DFT results

ligand-loss step (cyclo[CCHCHCHCH])Ir(COD)(ad) → cyclo[CCHCHCHCH](ad) + Ir(COD)(ad) on the (100) facet of Ir, cod: 1,5-cyclooctadiene by RPBE//rev-vdW-DF2 (remark: this method puts whole depositions too far uphill; an adsorbate's ring lies on the surface, and has nearly left its metal) -> reaction energy relative to isolated adsorbed species, without coadsorbate interactions 0.00 eV
hydroxylated α-Al2O3 (0001) with a bridging OH density of 15.3 nm⁻², reaction O-H* + Ge(OMe)4 → O-Ge(OMe)3* + MeOH (first ligand exchange), 1.37 nm² supercell by RPBE//r²SCAN+rVV10 (remark: not checked against measurements) -> E_rxn (non-interacting reactants to non-interacting products) 0.49 eV, reaction energy from separated reactants to separated products at the most favorable site found 0.26 eV, E(adsorbed products before desorption) − E(separated reactants) 0.32 eV, E_des of the gas-phase product 0.17 eV